Within HSE06, orthorhombic Ag<sub>6</sub>Au<sub>2</sub>Sb(010) (Immm) (17.4 Å thick) is found to have a density of states N(E) averaged over approximately E<sub>F</sub> ± 0.2 eV of 0.266 states/eV per atom.
The (110) surface of La2NSeF (C2/m) (15.1 Å film) was studied in r²SCAN+SOC (remark: doubtful: it includes the strain energy of another functional's geometry), where its surface formation energy equals 0.90 J/m^2.